Calculated properties

Calculations on a neutral As monovacancy (site 3 of 3) in B6PAs3Sb2 in P3m1 (48-atom cell, from the pure elements) with DFT (LDA) (remark: doubtful: it includes the strain energy of another functional's geometry) yield an energy of formation of 5.40 eV.
Calculations on the (001) surface of Ca2RhF8 in C2/m (8.5 Å film) with vdW-DF2 (remark: doubtful: it includes the strain energy of another functional's geometry) yield a γ_surf of 0.62 J m-2.
Calculations on substitutional Al on the Si site (next to 3 Co and 1 Ni) in TaCoNiSi3 in R3m (1 in 12) with optPBE-vdW (remark: doubtful: it includes the strain energy of another functional's geometry) yield a substitutional energy of 0.16 eV.
Calculations on the (110) surface of Ba2SrCa in F-43m (13.3 Å film) with DFT (PBEsol) (remark: doubtful) yield an electronic density of states near the Fermi level (within about 0.2 eV) of 1.500 states/eV per atom.
With optB86b-vdW+U, we obtain for orthorhombic copper metagermanate (remark: not the ground state) a highest spin moment of any atom of 0.761 μB.
Calculations on TiCuGeSi in P4/nmm with PET-OMat-S (machine-learned potential) yield an E_form of -0.38 eV/atom.
Calculations on substitutional Pd on the Cu site in V3Cu2 in I4/mmm (1 in 10) with hybrid DFT (HSE06) yield an electronic density of states near the Fermi level (within about 0.4 eV) of 0.527 states/eV per atom.
Calculations on ScIr2NiB in P4/mmm with DFT (r2SCAN) yield an electronic density of states near the Fermi level (within about 0.4 eV) of 0.296 states/eV per atom.
Calculations on the neutral Cu interstitial in HfSn3O8 in P2 (24-atom cell, from the pure elements) with DFT (PBEsol) yield an energy of formation of 3.66 eV.
Calculations on a neutral Pd monovacancy (6-fold site) in Pd3ZnO6 in Cmmm (40-atom cell) with DFT (PBEsol) (remark: doubtful: the moment doesn't fit the electron count, so bands are partly filled on this k-mesh) yield a total spin moment per cell of 3.068 μB and a highest spin moment of any atom of 0.255 μB.
Calculations on the (110) surface of CrTiZrN3 in I4mm (8.7 Å film) with PET-OMat-S (machine-learned potential) yield a γ_surf of 0.86 J m-2.
Calculations on a neutral H vacancy in LiNiH3 in Pm-3m (40-atom cell, from the pure elements) with PET-OMat-S (machine-learned potential) yield an energy of formation of 0.59 eV.